Compound  Case  Theory  Remark  Result
methylated amorphous SiO2 (a model of SiOCH), with 2.8 Si-CH3 and 1.4 OH per nm²  tricarbonyl(2,3-dimethylbutadiene)ruthenium adsorbed, 1.45 nm² cell, gas at 10 Pa  transition-state theory on r2SCAN+rVV10  not checked against measurements; one patch of a glass that a learned potential made; the slab may have a lower form  log10 θ_mol,eq (fractional, non-reactive) at 250 °C -8.9
Cu2O(100) with 5.6 bridging OH per nm² (a model of copper's native oxide)  HfCl4 adsorbed on a full inhibitor layer of 3-hexyne (bound by hexyne + H* → C6H11*; 2.8 per nm²), less one molecule per cell,, 1.43 nm² cell, gas at 10 Pa  transition-state theory on HSE06-D3(BJ)//r2SCAN+rVV10  not checked against measurements; with estimated vibrations  log10 θ_mol,eq (fractional, non-reactive) at 250 °C -1.4
bare TiN(100)  dicarbonyl(methylcyclopentadienyl)(nitrosyl)molybdenum adsorbed, 1.16 nm² cell, gas at 10 Pa  transition-state theory on rev-vdW-DF2//r2SCAN+rVV10  not checked against measurements  log10 θ_mol,eq (fractional, non-reactive) at 250 °C 0.0
bare a-Al₂O₃  tetrakis(dimethylamido)hafnium adsorbed on a full inhibitor layer of (dimethylamino)trimethylsilane (bound by SiMe3(NMe2) → SiC4H12N* + CH3*; 0.9 per nm²), surface cell area 1.11 nm², p = 10 Pa  transition-state theory on r2SCAN+rVV10  not checked against measurements; one patch of a glass that a learned potential made; with estimated vibrations  log10 θ_mol,eq (fractional, non-reactive) at 250 °C -5.6
clean (110) surface of molybdenum  HfI4 adsorbed, surface cell area 1.12 nm², p = 10 Pa  transition-state theory on rev-vdW-DF2//r2SCAN+rVV10  this method missed its lab check on desorption  log10 θ_mol,eq (fractional, non-reactive) at 250 °C 0.0
clean (110) surface of tungsten  HfCl4 adsorbed on a full inhibitor layer of methanethiol (bound by MeSH → CH3S* + ½ H2; 8.1 per nm²), less one molecule per cell,, surface cell area 1.48 nm², p = 10 Pa  transition-state theory on r2SCAN+rVV10  not checked against measurements; the reference layer relaxed to a lower form; with estimated vibrations  log10 θ_mol,eq (fractional, non-reactive) at 250 °C -9.2
clean (0001) surface of ruthenium  (cyclopentadienyl)tris(dimethylamido)hafnium adsorbed on a full inhibitor layer of trimethylamine (bound by NMe3 → C3H8N* + ½ H2; 3.2 per nm²), less one molecule per cell,, surface cell area 1.57 nm², p = 10 Pa  transition-state theory on rev-vdW-DF2//r2SCAN+rVV10  not checked against measurements; with estimated vibrations  log10 θ_mol,eq (fractional, non-reactive) at 250 °C -7.7
bare Cu(111)  (cyclopentadienyl)tris(dimethylamido)hafnium adsorbed on a full inhibitor layer of iodoethane (bound by EtI → C2H5* + I*; 2.7 per nm²), less one molecule per cell,, 1.48 nm² cell, gas at 10 Pa  transition-state theory on rev-vdW-DF2//r2SCAN+rVV10  not checked against measurements; with estimated vibrations  log10 θ_mol,eq (fractional, non-reactive) at 250 °C -6.9
amorphous HfO₂ surface with an OH density of 6.7 nm⁻²  H2 adsorbed on a full inhibitor layer of aniline (bound by aniline + OH* → C6H6N* + H2O; 4.2 per nm²), surface cell area 1.19 nm², p = 10 Pa  transition-state theory on rev-vdW-DF2//r2SCAN+rVV10  r2SCAN+rVV10 missed its lab check on layers' densities and losses; one patch of a glass that a learned potential made  log10 θ_mol,eq (fractional, non-reactive) at 250 °C -10.1
amorphous Si3N4 with 4.3 NH2 and 4.3 NH per nm²  MoO2Cl2 adsorbed on a full inhibitor layer of pinacolborane (bound by HBpin + H* → BC6H12O2* + H2; 1.7 per nm²), less one molecule per cell,, 1.16 nm² cell, gas at 10 Pa  transition-state theory on optB88-vdW//r2SCAN+rVV10  not checked against measurements; one patch of a glass that a learned potential made; the slab has a lower form; with estimated vibrations  log10 θ_mol,eq (fractional, non-reactive) at 400 °C -1.9
disordered RuO₂ on Ru(0001) with an OH density of 3.8 nm⁻² (ruthenium native-oxide model)  HfCl4 adsorbed on a full inhibitor layer of bis(dimethylamino)dimethylsilane (bound by SiMe2(NMe2)2 + H* → SiC4H12N* + C2H7N; 1.9 per nm²), surface cell area 1.57 nm², p = 10 Pa  transition-state theory on optB88-vdW//r2SCAN+rVV10  not checked against measurements; its electronic state is in doubt; one patch of a glass that a learned potential made; with estimated vibrations  log10 θ_mol,eq (fractional, non-reactive) at 250 °C -8.9
bare Co(0001)  HfCl4 adsorbed on a full inhibitor layer of butanal (bound by butanal → C4H7O* + ½ H2; 6.1 per nm²), less one molecule per cell,, 1.47 nm² cell, gas at 10 Pa  transition-state theory on optB88-vdW//r2SCAN+rVV10  not checked against measurements; the reference layer relaxed to a lower form; with estimated vibrations  log10 θ_mol,eq (fractional, non-reactive) at 250 °C -10.4
m-ZrO₂(-111) hydroxylated with 4.5 bridging OH nm⁻²  (dimethylamino)trimethylsilane adsorbed, surface cell area 1.33 nm², p = 10 Pa  transition-state theory on optB88-vdW//r2SCAN+rVV10  not checked against measurements; includes a rearrangement of the surface  log10 θ_mol,eq (fractional, non-reactive) at 250 °C -4.8